DFT results

Compound, Case, Method, Remark, "Change in transition-state energy from the clean surface, with both energies relative to the gas [eV]"
N₂H₄* → NH₂NH* + H* on Ru(0001) with 3.1 Me-amd per nm², "1.59 nm² cell, Me-amd: N,N'-dimethylacetamidinate", optB88-vdW//rev-vdW-DF2, the same calculation in rev-vdW-DF2 missed its lab check on clean surfaces' barriers; the clean surface's cell may differ in width, 0.91